According to HSE, IrAg7 [Fm-3m, cubic] (+1.5% equibiaxial strain in (001)) has a theoretical band gap of 0.00 eV. At the WC level, B1 MgS (remark: doubtful: it includes the strain energy of another functional's geometry) shows a relative energy vs. the P42/mnm polymorph of -172.3 meV atom⁻¹. At the r²SCAN level, Sc5Nb2O12 [C2/m] (on the lattice of La5Nb2O12) shows a lowest optical phonon frequency at Γ (imaginary shown as negative) of -100.4 cm^-1. At the PET-OMAD-S+D3(BJ) (machine-learned potential) level, BeZn2S2Se [I-4m2, tetragonal] shows a formation energy of -0.84 eV/atom.